crystal & space group & functional & result \\
\hline
tetragonal Ga2 Ta1 Zn1 & P4/mmm & PBEsol & atomic volume 15.1 Å3/atom \\
triclinic Mg4 Nb1 O48 P15 V4(-111) surface & P1 & r²SCAN+U & surface energy σ 0.83 J m-2 \\
tetragonal Ag1 Hg1 Li1 S4 Sn1 & I-4 & r²SCAN & atomic volume 23.8 Å3/atom \\
orthorhombic Cu1 Ga2 N4 P1(230) surface & Pmn2$_1$ & r²SCAN & surface energy σ 1.55 J m-2 \\